First-principles data

Crystal	Method	Result
gas-phase abstraction reaction of TiBr<sub>4</sub> with SiCl<sub>3</sub> to give TiBr<sub>3</sub> and SiBrCl<sub>3</sub>	ωB97X-D3(BJ)	Hirshfeld partial charge on the Ti atom of the first product 0.40 e; Si–Br internuclear separation for the new bond in the second-listed product 2.18 Å; second-product Mayer bond order for the newly created Si–Br bond 1.25; q(Si) (Hirshfeld, second product) 0.32 e
gas-phase abstraction TiCpCl3 + H → TiCpCl2 + HCl	ωB97X-D3(BJ)	Hirshfeld partial charge on the Ti atom of the first product 0.36 e; H–Cl internuclear separation for the new bond in the second-listed product 1.28 Å; second-product Mayer bond order for the newly created H–Cl bond 0.99